First-principles data

| crystal | space group | theory | result |
|---|---|---|---|
| GaScAlN2P | Cm | DFT (r2SCAN) | average distance from Al to the nearest atom 1.848 Å; average distance from Sc to the nearest atom 2.127 Å |
| Hf8AlGa3S2 | P1 | DFT (r2SCAN) | average distance from Al to the nearest atom 2.468 Å |